Simulation summary

[HISS] O vacancy with 2 H atoms added near the interface between HfO2 and Si(001), located 1.1 Å into the amorphous HfO2 film from interface 1, the upper (001) silicon surface (remark: one site in one model; the same calculation in HSE06 missed its lab check): thermodynamic charge-state transition energy (+2/0) from the top of the silicon valence band = 1.19 eV
[r2SCAN + harmonic transition-state theory] an extra F atom in amorphous Ru80P20, mean over cells, no tunneling (remark: not checked against measurements; a most stable site has a host atom moved to another place, and a lower one may have been missed; leaves out a cell with no converged saddle; for H in metallic glasses such barriers are mostly above the measured ones; a learned potential made the glass; may be off by several orders of magnitude): base-10 logarithm of the diffusivity in m²/s at 25 °C = -41.5, base-10 logarithm of the diffusivity in m²/s at 100 °C = -34.6, base-10 logarithm of the diffusivity in m²/s at 400 °C = -22.3
[HSE06 ΔSCF on r2SCAN geometries] zirconium silicate [I41/amd], substitutional F impurity at the O site next to a vacancy on the O sublattice, charge +3, atom: F with 2 Zr at 2.11 to 2.22 Å and 2 O at 2.43 to 2.54 Å, part of the defect (remark: such values missed their lab check, which had only other elements): F 1s core-level binding energy shift relative to substitutional F on the O site in charge state +1 = -2.71 eV
[RPBE on r2SCAN geometries] niobium [Im-3m], vacancy-mediated Ag diffusion, occupying the Nb lattice site, associated with a missing Nb atom (remark: not checked against measurements): migration energy for three-dimensional diffusion = 0.77 eV, highest saddle-point energy for solute jumps, relative to the most stable solute–vacancy pair = 0.77 eV, solute–vacancy binding energy (positive = attractive) = 0.19 eV
[DD-RSH-CAM] cristobalite-like germanium diselenide [I-42d], substitutional Ba impurity at the Ge site (remark: this charge state isn't settled): nearest-neighbour Ba–Se distance, charge state 0 = 3.01 Å, distance of the Ba atom from the lattice site, charge 0 = 3.01 Å, nearest-neighbour Ba–Se distance, charge state -2 = 3.03 Å, distance of the Ba atom from the lattice site, charge -2 = 0.10 Å
[r2SCAN+rVV10] O dangling bond (backed by two Hf) with F in place of the O near the interface of amorphous HfO2 on monolayer MoS2, z = 1.2 Å into amorphous HfO2, with z = 0 at interface 1 (remark: one site in one model; not checked against measurements): passivation reaction energy (negative if exothermic) exchanging atoms with F2 molecules and O2 molecules (Fermi level at mid-gap of monolayer MoS2) = -2.25 eV
[HSE06 on r2SCAN geometries] amorphous InGaO_x (In/Ga = 2/1), In atom (bonded to 6 O at 2.06 to 2.64 Å), melt-quench model no. 7, without defects (remark: such values missed their lab check, which had only other elements; a learned potential made the glass): quadrupole coupling constant C_Q of ¹¹⁵In = 250 MHz
[DD-PBE0 on HSE06 geometries] zinc blende SiGe, substitutional Cd impurity at the Si site, an ordered alloy, charge -1, spin 1/2, about Cs symmetry, nucleus: Si with 4 Ge at 2.39 to 2.41 Å, 6.2 Å from the atom with the most spin, mean of 2 alike (remark: sensitive to the k-mesh; the isotropic part lacks core polarization): isotropic hyperfine constant a(²⁹Si) = -8.45 MHz, anisotropic ²⁹Si hyperfine constant b (A∥ = a + 2b) = -3.62 MHz
[DFT-LDA] (Li, Ga)-codoped w-ZnO with Li on 16.7% and Ga on 16.7% of cation sites, 0 GPa, one Zn32Li8Ga8O48 quasirandom supercell, spatially uniform +P to −P switching through P6_3/mmc (remark: not checked against measurements): energy barrier for polarization reversal = 79.8 meV per formula unit, energy difference between the reversed and initial states at fixed dopant positions = 3.2 meV per formula unit, c-axis spontaneous polarization, half the polarization change on switching = 88.9 μC/cm²
[r2SCAN+rVV10] clean 2×1-reconstructed Si(001) surface, band of the wag of SbH2 bonded to Si (one mode per cell) at the reacting site after the step SbH3(g) → SbH2* + H* (at the two atoms of one dimer (bare Si and bare Si)), computational cell 2.4 nm² in area (remark: not checked against measurements; the product may have lower forms): IIR per cell (E ⊥ surface) = 9.8 km/mol
[G0W0@ωB97X-D3(BJ)//ωB97X-D3(BJ)] gaseous BiPh, name: phenylbismuth (remark: not checked against measurements): vertical ionization energy from occupied level 19 (counted from the HOMO, degenerate levels as one) = 19.6 eV, vertical ionization energy from occupied level 20 (counted from the HOMO, degenerate levels as one) = 23.4 eV, vertical ionization energy from occupied level 21 (counted from the HOMO, degenerate levels as one) = 26.3 eV
[r²SCAN] amorphous In-Zn oxide (In:Zn = 1:3), O atom (bonded to 1 In and 3 Zn; 3.02 Å from the defect) at an O vacancy with one H 3.4 Å away (charge -1; as H on metal; the missing O was bonded to 3 In and 1 Zn; the metals nearest to the vacant site are In at 1.7 Å, Zn at 2.0 Å, Zn at 2.2 Å, Zn at 2.7 Å and Zn at 3.0 Å) (remark: not checked against measurements; a learned potential made the glass; it may ionize in a larger cell; metals trap two of the electrons, and in HSE06 such forms are almost never as stable as charge +1; without the cell's charged background, about 0.2 eV higher per unit of positive charge; with the core hole its sign may differ): O 1s XPS binding energy shift (initial-state approximation) referenced to the mean of all O sites in the defect-free film = 0.23 eV, change in the atom's initial-state O 1s binding energy on introducing the defect = 0.20 eV
[r2SCAN+rVV10] amorphous HfO2 film surface carrying 6.7 fluorine atoms per nm², ligand transfer F* + BBr3 → Br* + BFBr2, which hands Br to a top Hf atom (originally bonded to 5 F and 1 O), periodic surface cell, 1.19 nm² in area (remark: one patch of a glass that a learned potential made; the surface is metastable, as it has a lower form): d(Br–Hf) of the new bond in the product = 2.51 Å
[r²SCAN] amorphous In-Ga-Zn oxide (In:Ga:Zn = 1:3:2), O atom (of a hydroxyl; neighbours Ga at 1.96 Å (which has 3 O), Zn at 2.01 Å (5 O), Zn at 2.20 Å (4 O); H at 1.000 Å; 1.0 Å from the defect) at an O vacancy holding two H (charge +2; as one H on metal and a hydroxyl; the missing O was bonded to 2 Ga and 2 Zn; nearest metals Zn at 1.5 Å, Ga at 1.9 Å, Zn at 2.2 Å, Ga at 2.3 Å and Ga at 3.3 Å) (remark: such values missed their lab check; a learned potential made the glass): oxygen-17 quadrupolar coupling C_Q = -3.51 MHz, electric-field-gradient (EFG) asymmetry η = 0.81
[GGA-PBEsol] cuprous oxide [Pn-3m], Ge at an interstitial site, lowest-energy state along the hop path (remark: a rival form or path lies close; not checked against measurements): V_rel (q = +2, EF = VBM) = 13.7 Å³, relaxation volume for q = +2, EF at the CBM = 19.6 Å³
[TASK] As replacing Ga near the interface between pseudomorphic In0.5Ga0.5As and the InP(001) substrate, 2.3 Å deep in In0.5Ga0.5As, measured from interface 1, 4-fold coordinated by As (remark: one site in one model; the same calculation in HSE06 missed its lab check): effective correlation energy U_eff at charge state +1 = 0.33 eV